Simulation summary

Compound, Space group, System, Functional, Remark, Result
delta-AuSn, P63/mmc, "(10-10) surface, 7.6 Å film", DFT-PBE, -, work function 4.1 eV
VPtNi (010) surface, Imm2, 3.7-Å-thick slab, DFT-PBE, -, density of states within about 0.2 eV of the Fermi level 2.159 states/eV per atom
LaScTa2O8, Cm, "neutral V_O defect (site 4 of 8), 24-atom host supercell", PBE0, -, computed widest gap near the Fermi level 2.948 eV; computed gap between filled and empty levels 2.729 eV
In3AlTeSe3, P3m1, -, PBE+D3(BJ), -, lattice constant a 4.035 Å; lattice constant c 16.93 Å; density 5.122 g/cm³; mean distance to the nearest neighbour 2.662 Å; mean distance from Al to its 4 nearest neighbours 2.663 Å
Ga2AsSb, R3m, "Si_Ga defect (next to 3 As and 1 Sb), doped with 25% silicon", DFT-PBEsol, doubtful, density of states within about 0.4 eV of the Fermi level 0.160 states/eV per atom
Mo2SSe3, Pmn21, -, PBE+D3(BJ), -, computed widest gap near the Fermi level 0.700 eV; computed gap between filled and empty levels 0.700 eV
W3NbC3, Cm, -, PET-OMat-S (machine-learned potential), -, volume 12 Å³ per atom
InSn, -, "film, in (010) orientation,, approximately 10 Å thick, {110} in cubic notation, with thallium replacing the outermost indium", PBE+D3, doubtful, density of states within about 0.2 eV of the Fermi level 0.541 states/eV per atom
Ta2WTiSi4, Pmm2, -, DFT-r2SCAN, -, density of states within about 0.4 eV of the Fermi level 0.446 states/eV per atom
InGa2Bi3, P3m1, "Sn_Ga defect (site 1 of 2), doped with 25% tin", DFT-PBEsol, -, density of states within about 0.4 eV of the Fermi level 0.228 states/eV per atom
HfZr3C4, Pm-3m, "neutral V_Zr defect, 32-site supercell, all Δμ = 0 relative to the elemental phases", PET-MAD-S 1.6 (machine-learned potential), -, defect formation energy 9.0 eV
KNi2Se2, I4/mmm, "(100) surface, 5.8 Å film", DFT-r2SCAN, -, work function 3.8 eV